DFT results

formula; case; method; remark; Co 2p3/2 core-level binding energy (CLBE, Fermi-level reference, aligned to one measured peak) [eV]
clean Co(0001); "surface Co atom (bonded to 9 Co, and to S of the adsorbate; 0.1 Å above the adsorbate-free surface's top heavy atom; one of 3 alike) beside reacted EtSH (split into C2H5S (on Co) and H (on Co)), θ = 1.19 nm⁻²"; r2SCAN ΔSCF on r2SCAN+rVV10 geometries; "its lab check passed, but had no case like this; its calibration, in a metal, may not carry over; other products may be lower; about the mean of a spin-split line"; 778.32
bare CoSi2(111), ending in a Si-Co-Si trilayer; "surface Co atom (bonded to 7 Si, and to O of the adsorbate; 0.5 Å below the adsorbate-free surface's top heavy atom; one of 2 alike) beside intact adsorbed O3, coverage 0.91 per nm²"; PBEsol ΔSCF on r2SCAN+rVV10 geometries; "its lab check passed, but had no case like this; its calibration, in a metal, may not carry over; at best metastable, as a reacted form is lower"; 778.38